Relaxed structures from a DFT study of Sn on Ga's site at the As core of the Lomer edge dislocation in GaAs (F-43m)

They can include metastable forms and reference structures, such as a clean host or a free molecule. Learned potentials proposed many of the starting structures, and made any amorphous part.

The defect in the dipole's cell (As280Ga279Sn, net moment 1 μB), relaxed in r2SCAN:
560
Lattice="19.9079 -20.1493 -2.0116 19.9108 20.1493 1.9971 0 0 16.0337" pbc="T T T"
Ga 19.98 -17.949 0.045
As 18.087 -16.485 -0.005
As 22.071 -16.543 -0.001
Ga 24.434 -12.28 -0.009
Ga 20.447 -12.236 -0.005
Ga 16.547 -12.135 -0.005
Ga 12.63 -11.976 -0.004
As 26.511 -10.888 -0.011
As 22.459 -10.805 -0.008
As 10.614 -10.673 -0.004
As 14.637 -10.676 -0.005
As 18.533 -10.749 -0.006
Ga 8.633 -6.675 -0.003
Ga 12.598 -6.673 -0.005
Ga 16.498 -6.562 -0.006
Ga 20.369 -6.472 -0.008
Ga 24.379 -6.467 -0.009
Ga 28.464 -6.394 -0.011
Ga 32.551 -6.401 -0.013
As 10.614 -5.361 -0.004
As 6.727 -5.224 -0.003
As 14.503 -5.223 -0.005
As 18.355 -5.036 -0.007
As 22.319 -5.026 -0.009
As 26.356 -4.978 -0.009
As 34.673 -4.997 -0.016
As 30.51 -4.874 -0.012
Ga 9.404 -1.24 -0.004
Ga 11.837 -1.241 -0.004
Ga 1.6 -0.767 -0.001
Ga 5.572 -0.824 -0.002
Ga 15.68 -0.822 -0.006
Ga 19.692 -0.741 -0.007
Ga 23.728 -0.698 -0.008
Ga 33.18 -0.655 -0.013
Sn 37.364 -0.683 -0.011
Ga 27.802 -0.626 -0.01
As 19.569 -19.397 2.007
Ga 18.302 -15.075 2.006
Ga 22.27 -15.123 2.007
As 20.338 -13.659 1.999
As 24.355 -13.73 1.997
As 16.477 -13.511 2
Ga 18.532 -9.355 1.998
Ga 22.458 -9.36 1.997
Ga 26.498 -9.4 1.994
Ga 10.615 -9.331 2
Ga 14.626 -9.33 1.999
As 8.605 -8.017 2.001
As 12.623 -8.015 1.999
As 16.578 -7.931 1.999
As 20.472 -7.896 1.997
As 24.467 -7.927 1.995
As 28.504 -7.887 1.994
Ga 10.616 -4.03 2
Ga 6.847 -3.864 2.002
Ga 14.388 -3.863 2
Ga 18.161 -3.623 1.997
Ga 22.13 -3.594 1.996
Ga 34.75 -3.563 1.998
Ga 26.217 -3.522 1.995
Ga 30.493 -3.382 1.996
As 8.791 -2.511 2
As 12.44 -2.514 2.001
As 5.123 -2.212 2.003
As 16.111 -2.213 1.998
As 20.048 -2.146 1.997
As 24.057 -2.117 1.996
As 28.211 -2.021 1.995
As 32.796 -2.026 2.004
Ga 8.191 1.91 2.003
Ga 13.052 1.907 1.999
Ga 4.068 2.102 2.01
Ga 17.18 2.098 1.997
Ga 21.191 2.146 1.997
Ga 25.12 2.209 1.996
Ga 35.94 2.244 2.023
Ga 28.79 2.677 1.997
Ga 32.26 2.676 1.997
As 10.617 3.104 2.001
As 6.247 3.469 2.003
As 14.992 3.466 1.999
As 19.097 3.583 1.998
As 23.063 3.643 1.996
As 26.768 3.931 1.996
As 34.276 3.945 1.998
As 30.526 4.274 1.994
Ga 8.598 7.715 2.001
Ga 12.63 7.712 2
Ga 16.708 7.86 1.998
Ga 20.699 7.9 1.996
Ga 24.596 8.006 1.996
Ga 28.511 8.169 1.994
As 10.614 9.235 1.999
As 14.628 9.256 1.999
As 18.684 9.336 1.997
As 22.609 9.394 1.996
As 26.503 9.469 1.995
Ga 24.645 13.584 1.995
Ga 16.754 13.669 1.998
Ga 20.776 13.668 1.997
As 18.818 15.117 1.995
As 22.786 15.112 1.995
As 36.97 -2.197 2.101
Ga 19.957 -17.987 4.01
As 22.052 -16.558 4.001
As 18.083 -16.495 4.003
Ga 24.435 -12.278 4.001
Ga 20.446 -12.236 4.003
Ga 16.546 -12.134 4.004
Ga 12.629 -11.974 4.006
As 26.511 -10.887 3.999
As 22.459 -10.805 4.001
As 10.613 -10.671 4.006
As 14.637 -10.675 4.004
As 18.533 -10.748 4.002
Ga 8.633 -6.675 4.005
Ga 12.598 -6.673 4.003
Ga 16.499 -6.562 4.003
Ga 20.37 -6.472 4.001
Ga 24.38 -6.467 3.999
Ga 28.466 -6.393 3.999
Ga 32.556 -6.398 4
As 10.614 -5.362 4.005
As 6.727 -5.224 4.006
As 14.504 -5.223 4.004
As 18.356 -5.035 4.001
As 22.32 -5.025 4
As 26.358 -4.978 4
As 34.676 -4.995 4.009
As 30.512 -4.874 4.001
Ga 9.401 -1.238 4.005
Ga 11.835 -1.239 4.005
Ga 5.561 -0.822 4.008
Ga 15.68 -0.822 4.002
Ga 1.555 -0.737 4.017
Ga 19.692 -0.741 4.001
Ga 23.729 -0.698 4.001
Ga 37.329 -0.671 4.04
Ga 27.805 -0.625 4
Ga 33.233 -0.626 4.004
As 7.753 0.53 4.006
As 13.482 0.528 4.003
As 3.686 0.698 4.011
As 17.555 0.695 4.001
As 21.586 0.746 4.001
As 25.617 0.825 4
As 35.434 0.833 3.999
As 29.28 1.337 4
As 31.769 1.341 4
Ga 10.616 4.63 4.005
Ga 6.406 4.912 4.008
Ga 14.83 4.907 4.003
Ga 18.883 5.006 4.002
Ga 22.845 5.056 4.001
Ga 26.679 5.303 4
Ga 34.37 5.316 4.004
Ga 30.526 5.574 3.998
As 8.583 6.211 4.005
As 12.65 6.208 4.004
As 16.794 6.408 4.003
As 20.809 6.479 4.001
As 24.664 6.63 4
As 28.516 6.835 3.998
As 32.531 6.842 3.999
Ga 10.608 10.738 4.005
Ga 14.633 10.744 4.003
Ga 18.684 10.779 4.001
Ga 22.612 10.787 4
Ga 26.515 10.815 3.999
As 16.671 12.214 4.003
As 20.669 12.247 4.001
As 24.563 12.216 3.999
As 12.624 12.259 4.005
Ga 19.042 16.524 4.009
Ga 22.988 16.521 4.001
As 21.098 18.005 4.007
As 19.56 -19.399 6.004
Ga 18.302 -15.079 6.006
Ga 22.263 -15.132 6.004
As 20.337 -13.661 6.005
As 24.35 -13.735 6.002
As 16.477 -13.514 6.006
Ga 18.532 -9.354 6.006
Ga 22.458 -9.359 6.004
Ga 26.5 -9.398 6.002
Ga 10.614 -9.329 6.009
Ga 14.626 -9.329 6.007
As 8.605 -8.016 6.01
As 12.623 -8.014 6.008
As 16.578 -7.93 6.007
As 20.472 -7.896 6.005
As 24.467 -7.927 6.004
As 28.505 -7.886 6.003
Ga 10.616 -4.029 6.009
Ga 6.847 -3.864 6.01
Ga 14.388 -3.863 6.008
Ga 18.162 -3.623 6.006
Ga 22.131 -3.594 6.004
Ga 26.221 -3.52 6.004
Ga 34.812 -3.518 6.003
Ga 30.512 -3.372 6.003
As 8.792 -2.511 6.009
As 12.44 -2.514 6.009
As 5.123 -2.213 6.012
As 16.111 -2.213 6.006
As 20.049 -2.146 6.005
As 24.059 -2.117 6.005
As 36.99 -2.121 6.01
As 28.217 -2.021 6.003
As 32.82 -2.02 6.004
Ga 8.188 1.91 6.011
Ga 13.051 1.907 6.007
Ga 4.061 2.104 6.015
Ga 17.179 2.098 6.005
Ga 21.192 2.146 6.005
Ga 25.121 2.208 6.004
Ga 35.939 2.22 6.004
Ga 28.792 2.676 6.004
Ga 32.261 2.679 6.003
As 10.616 3.104 6.009
As 6.245 3.468 6.011
As 14.992 3.465 6.007
As 19.097 3.583 6.006
As 23.063 3.643 6.005
As 26.769 3.93 6.003
As 34.283 3.934 6.001
As 30.526 4.274 6.002
Ga 8.598 7.715 6.01
Ga 12.63 7.712 6.008
Ga 16.708 7.86 6.007
Ga 20.699 7.9 6.005
Ga 24.596 8.006 6.004
Ga 28.511 8.169 6.003
As 10.614 9.235 6.009
As 14.629 9.257 6.008
As 18.685 9.336 6.006
As 22.609 9.395 6.004
As 26.503 9.47 6.003
Ga 24.646 13.584 6.003
Ga 16.756 13.671 6.007
Ga 20.778 13.665 6.009
As 18.824 15.111 6.016
As 22.786 15.111 6.006
Ga 19.958 -17.987 7.997
As 22.052 -16.558 8.005
As 18.084 -16.495 8.008
Ga 24.435 -12.279 8.004
Ga 20.447 -12.236 8.007
Ga 16.546 -12.134 8.009
Ga 12.63 -11.976 8.011
As 26.511 -10.888 8.005
As 22.459 -10.805 8.008
As 10.614 -10.672 8.013
As 14.637 -10.675 8.011
As 18.533 -10.749 8.01
Ga 8.633 -6.675 8.014
Ga 12.598 -6.673 8.012
Ga 16.499 -6.561 8.011
Ga 20.37 -6.472 8.009
Ga 24.381 -6.466 8.007
Ga 28.469 -6.389 8.006
Ga 32.566 -6.388 8.004
As 10.615 -5.362 8.013
As 6.727 -5.224 8.014
As 14.504 -5.223 8.012
As 18.356 -5.035 8.01
As 22.32 -5.025 8.008
As 26.359 -4.977 8.008
As 34.685 -4.982 8.001
As 30.518 -4.869 8.005
Ga 9.401 -1.238 8.013
Ga 11.835 -1.239 8.013
Ga 5.558 -0.82 8.015
Ga 15.68 -0.822 8.011
Ga 1.547 -0.736 8.017
Ga 19.692 -0.741 8.01
Ga 23.729 -0.697 8.009
Ga 37.324 -0.688 8.003
Ga 27.806 -0.624 8.007
Ga 33.242 -0.623 8.005
As 7.753 0.53 8.014
As 13.482 0.528 8.011
As 3.683 0.697 8.017
As 17.555 0.695 8.009
As 21.586 0.746 8.009
As 25.617 0.824 8.008
As 35.436 0.832 8.003
As 29.282 1.337 8.008
As 31.771 1.34 8.005
Ga 10.616 4.63 8.013
Ga 6.405 4.912 8.014
Ga 14.83 4.907 8.011
Ga 18.884 5.006 8.01
Ga 22.846 5.056 8.009
Ga 26.679 5.303 8.008
Ga 34.374 5.309 8.004
Ga 30.526 5.575 8.006
As 8.582 6.21 8.013
As 12.65 6.208 8.012
As 16.794 6.408 8.011
As 20.809 6.479 8.009
As 24.665 6.629 8.008
As 28.516 6.835 8.007
As 32.534 6.838 8.005
Ga 10.61 10.739 8.014
Ga 14.636 10.746 8.012
Ga 18.683 10.78 8.01
Ga 22.613 10.786 8.009
Ga 26.515 10.815 8.008
As 16.672 12.216 8.012
As 20.67 12.245 8.012
As 24.563 12.216 8.008
As 12.626 12.259 8.015
Ga 22.986 16.525 8.01
Ga 19.015 16.556 8.013
As 21.097 18.003 8.012
As 19.568 -19.397 10
Ga 18.303 -15.074 10.004
Ga 22.269 -15.124 10.001
As 20.338 -13.658 10.012
As 24.354 -13.731 10.008
As 16.477 -13.512 10.013
Ga 18.532 -9.355 10.014
Ga 22.458 -9.36 10.012
Ga 26.499 -9.4 10.009
Ga 10.616 -9.331 10.017
Ga 14.627 -9.33 10.015
As 8.606 -8.017 10.018
As 12.623 -8.015 10.016
As 16.578 -7.931 10.015
As 20.472 -7.896 10.013
As 24.467 -7.927 10.011
As 28.504 -7.887 10.008
Ga 10.616 -4.029 10.017
Ga 6.847 -3.863 10.018
Ga 14.388 -3.862 10.016
Ga 18.162 -3.623 10.014
Ga 22.131 -3.594 10.012
Ga 26.221 -3.52 10.012
Ga 34.811 -3.52 10.002
Ga 30.513 -3.372 10.009
As 8.792 -2.511 10.017
As 12.44 -2.514 10.017
As 5.123 -2.213 10.019
As 16.111 -2.213 10.015
As 20.049 -2.146 10.014
As 24.059 -2.117 10.013
As 36.989 -2.123 9.992
As 28.217 -2.021 10.01
As 32.82 -2.02 10.006
Ga 8.188 1.91 10.018
Ga 13.052 1.908 10.015
Ga 4.061 2.104 10.018
Ga 17.179 2.098 10.014
Ga 21.192 2.146 10.014
Ga 25.121 2.209 10.012
Ga 35.938 2.221 10
Ga 28.792 2.676 10.011
Ga 32.261 2.679 10.006
As 10.616 3.104 10.017
As 6.244 3.468 10.018
As 14.992 3.466 10.015
As 19.097 3.583 10.015
As 23.063 3.643 10.013
As 26.769 3.93 10.012
As 34.283 3.935 10.008
As 30.526 4.274 10.011
Ga 8.598 7.714 10.017
Ga 12.631 7.712 10.016
Ga 16.708 7.86 10.015
Ga 20.699 7.9 10.013
Ga 24.597 8.005 10.012
Ga 28.511 8.169 10.011
As 10.614 9.234 10.016
As 14.629 9.257 10.016
As 18.685 9.335 10.014
As 22.61 9.393 10.012
As 26.503 9.469 10.012
Ga 24.645 13.584 10.012
Ga 16.758 13.68 10.014
Ga 20.774 13.672 10.013
As 18.822 15.12 10.012
As 22.787 15.111 10.013
Ga 19.979 -17.951 11.963
As 18.089 -16.485 12.015
As 22.071 -16.544 12.009
Ga 24.434 -12.28 12.014
Ga 20.447 -12.236 12.015
Ga 16.547 -12.135 12.018
Ga 12.631 -11.977 12.021
As 26.511 -10.888 12.014
As 22.459 -10.805 12.016
As 10.614 -10.673 12.022
As 14.637 -10.676 12.02
As 18.534 -10.749 12.018
Ga 8.633 -6.675 12.022
Ga 12.598 -6.673 12.02
Ga 16.499 -6.562 12.019
Ga 20.37 -6.472 12.017
Ga 24.38 -6.467 12.015
Ga 28.466 -6.393 12.012
Ga 32.557 -6.398 12.007
As 10.614 -5.362 12.021
As 6.727 -5.224 12.022
As 14.504 -5.224 12.02
As 18.356 -5.036 12.018
As 22.32 -5.026 12.017
As 26.358 -4.978 12.015
As 34.676 -4.994 11.996
As 30.512 -4.875 12.009
Ga 9.401 -1.238 12.021
Ga 11.835 -1.239 12.021
Ga 5.561 -0.822 12.022
Ga 15.68 -0.822 12.019
Ga 1.554 -0.737 12.017
Ga 19.692 -0.741 12.018
Ga 23.729 -0.698 12.017
Ga 37.329 -0.671 11.963
Ga 27.805 -0.624 12.013
Ga 33.233 -0.626 12.007
As 7.754 0.53 12.022
As 13.483 0.528 12.02
As 3.685 0.698 12.022
As 17.555 0.695 12.018
As 21.586 0.746 12.018
As 25.617 0.825 12.016
As 35.435 0.833 12.005
As 29.281 1.337 12.016
As 31.77 1.34 12.01
Ga 10.617 4.63 12.021
Ga 6.406 4.912 12.021
Ga 14.83 4.907 12.019
Ga 18.884 5.006 12.019
Ga 22.846 5.056 12.017
Ga 26.679 5.303 12.016
Ga 34.372 5.314 12.006
Ga 30.526 5.574 12.015
As 8.583 6.21 12.021
As 12.65 6.208 12.02
As 16.794 6.408 12.02
As 20.809 6.479 12.017
As 24.664 6.63 12.017
As 28.517 6.834 12.016
As 32.533 6.84 12.013
Ga 10.609 10.739 12.019
Ga 14.636 10.745 12.019
Ga 18.684 10.78 12.017
Ga 22.613 10.785 12.016
Ga 26.516 10.814 12.016
As 16.672 12.215 12.016
As 20.671 12.244 12.014
As 24.564 12.215 12.016
As 12.626 12.259 12.016
Ga 22.985 16.525 12.016
Ga 19.015 16.555 12.013
As 21.096 18.003 12.016
As 36.973 -2.192 13.905
As 19.7 -19.317 14.021
Ga 18.306 -15.072 14.022
Ga 22.266 -15.125 14.02
As 20.339 -13.656 14.022
As 24.353 -13.733 14.019
As 16.479 -13.512 14.023
Ga 18.532 -9.355 14.023
Ga 22.458 -9.36 14.021
Ga 26.498 -9.4 14.018
Ga 10.615 -9.331 14.026
Ga 14.627 -9.33 14.024
As 8.605 -8.017 14.027
As 12.623 -8.015 14.025
As 16.578 -7.931 14.024
As 20.472 -7.896 14.022
As 24.467 -7.927 14.02
As 28.504 -7.887 14.017
Ga 10.616 -4.03 14.025
Ga 6.848 -3.865 14.026
Ga 14.388 -3.863 14.024
Ga 18.162 -3.623 14.022
Ga 22.13 -3.594 14.021
Ga 34.76 -3.557 14.006
Ga 26.217 -3.522 14.02
Ga 30.494 -3.383 14.013
As 8.792 -2.511 14.025
As 12.44 -2.514 14.025
As 5.124 -2.212 14.027
As 16.111 -2.213 14.023
As 20.049 -2.146 14.022
As 24.057 -2.117 14.022
As 28.212 -2.021 14.018
As 32.798 -2.027 14.006
Ga 8.191 1.911 14.025
Ga 13.052 1.907 14.024
Ga 4.069 2.102 14.022
Ga 17.18 2.098 14.022
Ga 21.191 2.146 14.022
Ga 25.12 2.209 14.02
Ga 35.944 2.242 13.981
Ga 28.791 2.677 14.019
Ga 32.261 2.675 14.013
As 10.617 3.104 14.025
As 6.248 3.469 14.026
As 14.992 3.466 14.024
As 19.097 3.583 14.023
As 23.063 3.643 14.021
As 26.768 3.931 14.02
As 34.278 3.943 14.013
As 30.527 4.273 14.02
Ga 8.598 7.715 14.025
Ga 12.63 7.712 14.024
Ga 16.708 7.86 14.023
Ga 20.699 7.901 14.021
Ga 24.596 8.006 14.021
Ga 28.511 8.169 14.02
As 10.614 9.235 14.024
As 14.629 9.257 14.024
As 18.685 9.336 14.022
As 22.609 9.395 14.021
As 26.503 9.469 14.02
Ga 24.646 13.584 14.02
Ga 16.755 13.671 14.021
Ga 20.778 13.664 14.017
As 18.824 15.108 14.008
As 22.786 15.111 14.019
As 7.759 0.531 16.031
As 13.483 0.528 16.028
As 3.7 0.701 16.033
As 17.554 0.695 16.026
As 21.586 0.746 16.026
As 25.616 0.825 16.025
As 35.341 0.913 16.018
As 29.273 1.339 16.025
As 31.761 1.342 16.023
Ga 10.616 4.63 16.029
Ga 6.406 4.911 16.031
Ga 14.83 4.907 16.028
Ga 18.884 5.006 16.027
Ga 22.846 5.056 16.026
Ga 26.68 5.303 16.024
Ga 34.375 5.312 16.022
Ga 30.527 5.574 16.023
As 8.582 6.21 16.03
As 12.65 6.208 16.029
As 16.794 6.408 16.028
As 20.809 6.479 16.026
As 24.665 6.63 16.025
As 28.517 6.834 16.024
As 32.535 6.838 16.022
Ga 10.608 10.738 16.028
Ga 14.634 10.744 16.028
Ga 18.684 10.779 16.026
Ga 22.611 10.787 16.025
Ga 26.515 10.815 16.024
As 16.671 12.214 16.026
As 20.668 12.247 16.025
As 24.563 12.216 16.024
As 12.624 12.259 16.026
Ga 19.039 16.523 16.013
Ga 22.989 16.521 16.023
As 21.097 18.003 16.02
